{"compound": "rhombohedral AsLi2Ni3", "space_group": "R-3m", "method": "DFT-r2SCAN", "E_f [eV per atom]": -0.32}
{"compound": "tetragonal MgNa2S4Sn", "space_group": "P-42m", "method": "rSCAN", "remark": "doubtful: it includes the strain energy of another functional's geometry", "E_f [eV per atom]": -1.14}